ZrNbN (P4/nmm) / GGA-PBEsol / bulk elastic modulus 215 GPa
ZrTe$_{5}$ (Cmcm) / r2SCAN+D4 / bulk elastic modulus 23 GPa
tetragonal Tl2MgSiTe4 (I-42m, tetragonal) / r2SCAN meta-GGA / bulk elastic modulus 24 GPa
HfMn$_{6}$Ge$_{6}$ (P6/mmm) / r2SCAN meta-GGA / bulk elastic modulus 147 GPa
ZrHg (P4/mmm) / r2SCAN+rVV10 / bulk elastic modulus 115 GPa
Hf$_{2}$TaB$_{6}$ (P6/mmm) / r2SCAN meta-GGA / bulk elastic modulus 275 GPa
ZnNi$_{2}$O$_{3}$(O$_{2}$) (C2/m) / r2SCAN meta-GGA / bulk elastic modulus 97 GPa
BaGaAlS$_{4}$ (Fddd) / r2SCAN+rVV10 / bulk elastic modulus 42 GPa
TaNb$_{4}$B$_{6}$ (Cmmm) / r2SCAN meta-GGA / bulk elastic modulus 284 GPa
Er3NiAl3Ge2 (P-62m) / r2SCAN meta-GGA / bulk elastic modulus 98 GPa
CaVSiO$_{5}$ (P2$_{1}$/c) / r2SCAN+U / bulk elastic modulus 130 GPa
GaSiSe3 (P-31m) / r2SCAN+rVV10 / bulk elastic modulus 37 GPa